Computed values

Crystal, Space group, Functional, Remark, Result
monoclinic rubidium tetrabromoaurate(III), P2_1/c, r2SCAN+rVV10, -, "rms displacement at 298 K (Br, a) 0.181 Å; rms displacement at 298 K (Br, b) 0.182 Å; rms displacement at 298 K (Br, c) 0.187 Å"
Ca5Ge2P6, Pbam, r2SCAN meta-GGA, -, "rms displacement at 298 K (P, a) 0.088 Å; rms displacement at 298 K (P, b) 0.092 Å; rms displacement at 298 K (P, c) 0.089 Å"
orthorhombic cesium erbium zinc selenide CsErZnSe3, Cmcm, r2SCAN+rVV10, -, "rms displacement at 298 K (Cs, a) 0.131 Å; rms displacement at 298 K (Cs, b) 0.128 Å; rms displacement at 298 K (Cs, c) 0.174 Å; rms displacement at 298 K (Er, a) 0.090 Å; rms displacement at 298 K (Er, b) 0.119 Å; rms displacement at 298 K (Er, c) 0.090 Å"
orthorhombic vanadium cobalt boride VCoB3, Cmcm, r2SCAN meta-GGA, -, "rms displacement at 298 K (V, a) 0.047 Å; rms displacement at 298 K (V, b) 0.048 Å; rms displacement at 298 K (V, c) 0.047 Å; rms displacement at 298 K (Co, a) 0.053 Å; rms displacement at 298 K (Co, b) 0.046 Å; rms displacement at 298 K (Co, c) 0.055 Å"
trigonal AlBaGeH, P3m1, r2SCAN meta-GGA, -, "rms displacement at 298 K (H, c) 0.139 Å; rms displacement at 298 K (H, perpendicular to c) 0.155 Å"
monoclinic Na2SrMgP2O8, C2/c, r2SCAN meta-GGA, -, "rms displacement at 298 K (O, a) 0.108 Å; rms displacement at 298 K (O, b) 0.101 Å; rms displacement at 298 K (O, c) 0.097 Å"
monoclinic lead titanium oxide PbTi2O6, C2/m, r2SCAN meta-GGA, -, "rms displacement at 298 K (Pb, a) 0.085 Å; rms displacement at 298 K (Pb, b) 0.070 Å; rms displacement at 298 K (Pb, c) 0.060 Å; rms displacement at 298 K (Ti, a) 0.065 Å; rms displacement at 298 K (Ti, b) 0.060 Å; rms displacement at 298 K (Ti, c) 0.071 Å"
triclinic FeTi4P6O24, P-1, r2SCAN+U, -, "rms displacement at 298 K (Fe, a) 0.080 Å; rms displacement at 298 K (Fe, b) 0.080 Å; rms displacement at 298 K (Fe, c) 0.079 Å; rms displacement at 298 K (Ti, a) 0.067 Å; rms displacement at 298 K (Ti, b) 0.067 Å; rms displacement at 298 K (Ti, c) 0.067 Å"
Rb3KNa2Bi2, P3m1, r2SCAN+rVV10, -, "rms displacement at 298 K (Rb, c) 0.164 Å; rms displacement at 298 K (Rb, perpendicular to c) 0.186 Å; rms displacement at 298 K (K, c) 0.178 Å; rms displacement at 298 K (K, perpendicular to c) 0.194 Å; rms displacement at 298 K (Na, c) 0.217 Å; rms displacement at 298 K (Na, perpendicular to c) 0.166 Å"
trigonal barium ruthenium oxide BaRu2O6, P-31m, r2SCAN meta-GGA, -, "rms displacement at 298 K (Ba, c) 0.081 Å; rms displacement at 298 K (Ba, perpendicular to c) 0.108 Å; rms displacement at 298 K (Ru, c) 0.086 Å; rms displacement at 298 K (Ru, perpendicular to c) 0.069 Å; rms displacement at 298 K (O, c) 0.108 Å; rms displacement at 298 K (O, perpendicular to c) 0.095 Å"
orthorhombic barium scandium indium sulfide Ba2ScInS5, Cmc2_1, r2SCAN+rVV10, -, "rms displacement at 298 K (Ba, a) 0.090 Å; rms displacement at 298 K (Ba, b) 0.103 Å; rms displacement at 298 K (Ba, c) 0.107 Å; rms displacement at 298 K (Sc, a) 0.095 Å; rms displacement at 298 K (Sc, b) 0.097 Å; rms displacement at 298 K (Sc, c) 0.097 Å"
monoclinic magnesium cadmium oxide Mg2CdO3, Cc, r2SCAN meta-GGA, -, "rms displacement at 298 K (Mg, a) 0.082 Å; rms displacement at 298 K (Mg, b) 0.081 Å; rms displacement at 298 K (Mg, c) 0.084 Å; rms displacement at 298 K (Cd, a) 0.093 Å; rms displacement at 298 K (Cd, b) 0.092 Å; rms displacement at 298 K (Cd, c) 0.098 Å"
orthorhombic ZnSr2AsP, Cmc2_1, r2SCAN+rVV10, -, "rms displacement at 298 K (Sr, a) 0.093 Å; rms displacement at 298 K (Sr, b) 0.102 Å; rms displacement at 298 K (Sr, c) 0.102 Å; rms displacement at 298 K (Zn, a) 0.091 Å; rms displacement at 298 K (Zn, b) 0.117 Å; rms displacement at 298 K (Zn, c) 0.125 Å"
tetragonal BiSr4PO, I4mm, r2SCAN+rVV10, -, "rms displacement at 298 K (Sr, c) 0.117 Å; rms displacement at 298 K (Sr, perpendicular to c) 0.123 Å; rms displacement at 298 K (Bi, c) 0.087 Å; rms displacement at 298 K (Bi, perpendicular to c) 0.103 Å; rms displacement at 298 K (P, c) 0.094 Å; rms displacement at 298 K (P, perpendicular to c) 0.114 Å"
tetragonal Cu2LiAsS4, I-42m, r2SCAN meta-GGA, -, "rms displacement at 298 K (S, c) 0.105 Å; rms displacement at 298 K (S, perpendicular to c) 0.101 Å"
trigonal TaCaSbO6, P-31c, r2SCAN meta-GGA, -, "rms displacement at 298 K (Ca, c) 0.079 Å; rms displacement at 298 K (Ca, perpendicular to c) 0.092 Å; rms displacement at 298 K (Ta, c) 0.093 Å; rms displacement at 298 K (Ta, perpendicular to c) 0.063 Å; rms displacement at 298 K (Sb, c) 0.077 Å; rms displacement at 298 K (Sb, perpendicular to c) 0.062 Å"
rhombohedral calcium nickel iridium oxide Ca7NiIr2O12, R32, r2SCAN+U, -, "rms displacement at 298 K (O, c) 0.086 Å; rms displacement at 298 K (O, perpendicular to c) 0.094 Å"
orthorhombic BaNH11B2, Pnma, r2SCAN meta-GGA, -, "rms displacement at 298 K (N, a) 0.163 Å; rms displacement at 298 K (N, b) 0.208 Å; rms displacement at 298 K (N, c) 0.183 Å; rms displacement at 298 K (H, a) 0.242 Å; rms displacement at 298 K (H, b) 0.279 Å; rms displacement at 298 K (H, c) 0.266 Å"
orthorhombic caesium sulphate, -, r2SCAN meta-GGA, -, "rms displacement at 298 K (Cs, a) 0.148 Å; rms displacement at 298 K (Cs, b) 0.141 Å; rms displacement at 298 K (Cs, c) 0.142 Å; rms displacement at 298 K (S, a) 0.123 Å; rms displacement at 298 K (S, b) 0.118 Å; rms displacement at 298 K (S, c) 0.118 Å"
monoclinic Fe3B7O14, Cc, r2SCAN+U, -, "rms displacement at 298 K (Fe, a) 0.067 Å; rms displacement at 298 K (Fe, b) 0.066 Å; rms displacement at 298 K (Fe, c) 0.071 Å; rms displacement at 298 K (B, a) 0.059 Å; rms displacement at 298 K (B, b) 0.059 Å; rms displacement at 298 K (B, c) 0.063 Å"
Na2Dy2B2TeO10, P21/c, r2SCAN meta-GGA, -, "rms displacement at 298 K (O, a) 0.086 Å; rms displacement at 298 K (O, b) 0.091 Å; rms displacement at 298 K (O, c) 0.085 Å"
MgPtAsO6, P-31c, r2SCAN meta-GGA, -, "rms displacement at 298 K (O, c) 0.076 Å; rms displacement at 298 K (O, perpendicular to c) 0.069 Å"
NaScSi2O6, C2/c, r2SCAN meta-GGA, -, "rms displacement at 298 K (Na, a) 0.160 Å; rms displacement at 298 K (Na, b) 0.106 Å; rms displacement at 298 K (Na, c) 0.120 Å; rms displacement at 298 K (Sc, a) 0.066 Å; rms displacement at 298 K (Sc, b) 0.066 Å; rms displacement at 298 K (Sc, c) 0.066 Å"
tetragonal rubidium potassium nickel fluoride Rb2KNi2F7, I4/mmm, r2SCAN+U, -, "rms displacement at 298 K (Rb, c) 0.106 Å; rms displacement at 298 K (Rb, perpendicular to c) 0.110 Å; rms displacement at 298 K (K, c) 0.113 Å; rms displacement at 298 K (K, perpendicular to c) 0.117 Å; rms displacement at 298 K (Ni, c) 0.079 Å; rms displacement at 298 K (Ni, perpendicular to c) 0.075 Å"
orthorhombic intermetallic CaRhIn, Pnma, r2SCAN meta-GGA, -, "rms displacement at 298 K (Ca, a) 0.102 Å; rms displacement at 298 K (Ca, b) 0.108 Å; rms displacement at 298 K (Ca, c) 0.103 Å; rms displacement at 298 K (Rh, a) 0.103 Å; rms displacement at 298 K (Rh, b) 0.102 Å; rms displacement at 298 K (Rh, c) 0.099 Å"
tetragonal copper mercury aluminum sulfide CuHg2AlS4, I-4, r2SCAN meta-GGA, -, "rms displacement at 298 K (Cu, c) 0.133 Å; rms displacement at 298 K (Cu, perpendicular to c) 0.134 Å; rms displacement at 298 K (Hg, c) 0.170 Å; rms displacement at 298 K (Hg, perpendicular to c) 0.148 Å; rms displacement at 298 K (Al, c) 0.098 Å; rms displacement at 298 K (Al, perpendicular to c) 0.098 Å"
orthorhombic cesium lanthanum cadmium telluride CsLaCdTe3, Cmcm, r2SCAN+rVV10, -, "rms displacement at 298 K (Cs, a) 0.149 Å; rms displacement at 298 K (Cs, b) 0.148 Å; rms displacement at 298 K (Cs, c) 0.206 Å; rms displacement at 298 K (La, a) 0.102 Å; rms displacement at 298 K (La, b) 0.148 Å; rms displacement at 298 K (La, c) 0.108 Å"
rhombohedral magnesium hexafluorostannate, R-3, r2SCAN meta-GGA, -, "rms displacement at 298 K (Mg, c) 0.085 Å; rms displacement at 298 K (Mg, perpendicular to c) 0.090 Å; rms displacement at 298 K (Sn, c) 0.076 Å; rms displacement at 298 K (Sn, perpendicular to c) 0.081 Å; rms displacement at 298 K (F, c) 0.118 Å; rms displacement at 298 K (F, perpendicular to c) 0.115 Å"
C14 Mg2Y, P6_3/mmc, r2SCAN meta-GGA, -, "rms displacement at 298 K (Y, c) 0.109 Å; rms displacement at 298 K (Y, perpendicular to c) 0.112 Å; rms displacement at 298 K (Mg, c) 0.110 Å; rms displacement at 298 K (Mg, perpendicular to c) 0.110 Å"
trigonal Bi4GeTe6S, P-3m1, r2SCAN+rVV10, -, "rms displacement at 298 K (Bi, c) 0.131 Å; rms displacement at 298 K (Bi, perpendicular to c) 0.111 Å; rms displacement at 298 K (Ge, c) 0.145 Å; rms displacement at 298 K (Ge, perpendicular to c) 0.134 Å; rms displacement at 298 K (Te, c) 0.113 Å; rms displacement at 298 K (Te, perpendicular to c) 0.102 Å"
orthorhombic indium orthovanadate, Pnc2, r2SCAN meta-GGA, -, "rms displacement at 298 K (O, a) 0.080 Å; rms displacement at 298 K (O, b) 0.088 Å; rms displacement at 298 K (O, c) 0.090 Å"
CaFeTeO6, P-31c, r2SCAN+U, "Force constants that were fitted to randomly displaced supercells do give a clearly imaginary mode, which these waves may have missed", "rms displacement at 298 K (Ca, c) 0.079 Å; rms displacement at 298 K (Ca, perpendicular to c) 0.092 Å; rms displacement at 298 K (Fe, c) 0.085 Å; rms displacement at 298 K (Fe, perpendicular to c) 0.065 Å; rms displacement at 298 K (Te, c) 0.078 Å; rms displacement at 298 K (Te, perpendicular to c) 0.061 Å"